[DFT-PBEsol] WMo2Ge4Si2 in Fmm2: density of states within about 0.2 eV of the Fermi level = 0.169 states/eV per atom, shear modulus (Hill average) = 163.5 GPa, Young's modulus (Hill average) = 383.9 GPa, Poisson's ratio (Hill average) = 0.174, longitudinal speed of sound in a polycrystal = 6.677 km/s, transverse speed of sound in a polycrystal = 4.195 km/s
[SG4] ordered MgS0.8Se0.2 in I4/mmm, tetragonal: energy of formation = -1.37 eV/atom